Computed values

Formula & System & Theory & Remark & Bader charge of the reacting N atom at the transition state [e] & Bader charge of the reacting Ge atom at the transition state [e] \\
\hline
a-Si$_{3}$N$_{4}$ surface bearing 4.3 NH$_{2}$ groups and 4.3 NH groups per nm² & reaction N-H* + GeH4 → N-GeH3* + H2, 1.16 nm² supercell & r2SCAN+rVV10 & one patch of a glass that a learned potential made; the slab has a lower form & -1.62 & 1.52 \\